DFT results

Crystal	Symmetry	Case	Method	Remark	Result
cubic UAgCu4	F-43m	Ta_U center, 1/4 substitution	DFT-PBEsol	not the ground state	spin polarisation near the Fermi level 65.55 %
tetragonal Ca2PdZn4Si3	P-4m2	In_Zn center (site 1 of 3), 1/12 substitution	DFT-HSE06	-	substitution energy 0.6 eV